Compound, System, Method, Remark, Isotropic ⁶⁷Zn hyperfine coupling constant [MHz], Zinc-67 principal hyperfine parameter A of smallest magnitude [MHz], ⁶⁷Zn hyperfine principal value (intermediate in magnitude) [MHz], Largest-magnitude principal value of the ⁶⁷Zn hyperfine tensor [MHz]
amorphous InGaZnO4, "Zn atom (neighbours O at 1.91, 1.93, 1.97 and 2.09 Å; nearest metal Ga at 3.06 Å; 4.44 Å from the defect) at an O vacancy holding one H (charge 0; as H on metal; the missing O was bonded to 2 Ga and 1 Zn; nearest metals Ga at 1.9 Å, Zn at 2.5 Å, Ga at 2.9 Å, Ga at 3.0 Å and In at 3.6 Å)", HSE06 on r2SCAN geometries, not checked against measurements; a learned potential made the glass; the isotropic part lacks core polarization; this form is never the stable one in HSE06, 10.0, 9.4, 9.5, 11.0
amorphous Ga-Zn oxide (Ga:Zn = 1:5), "Zn atom (neighbours O at 1.95, 1.98 and 2.04 Å; H at 1.69 Å; nearest metal Zn at 2.74 Å; 1.69 Å from the defect) at interstitial H (charge 0; as H on metal; nearest metals Zn at 1.7 Å, Zn at 1.7 Å, Ga at 2.9 Å, Zn at 3.0 Å and Zn at 3.1 Å)", r2SCAN, a learned potential made the glass; the structure isn't a minimum in HSE06; the isotropic part lacks core polarization; this form is never the stable one in HSE06, 5.6, 0.3, -2.5, 19.1